First-principles data

1. Mg$_3$ZnAl in C2/m, #12: PET-OMat-S (machine-learned potential) lowest zone-centre optic mode frequency (negative when imaginary) 55.31 cm^-1
2. HfV$_3$In$_2$C$_2$ in P3m1, #156: PBEsol lowest zone-centre optic mode frequency (negative when imaginary) 67.47 cm^-1